First-principles data

At the HSE06 on r2SCAN geometries level, a Zn atom (bonded to 4 O; 3.90 Å from the defect) at interstitial H (charge -1; as a hydroxyl; nearest metals Ga at 2.5 Å, Zn at 2.7 Å, In at 2.8 Å, In at 3.1 Å and In at 3.1 Å) in amorphous InGaZnO4 of low density (4.75 g/cm³) (remark: such values missed their lab check; a learned potential made the glass; metals trap two of the electrons, and in HSE06 such forms are almost never as stable as charge +1; includes a lasting rearrangement of the glass) shows a ⁶⁷Zn C_Q of 41.6 MHz.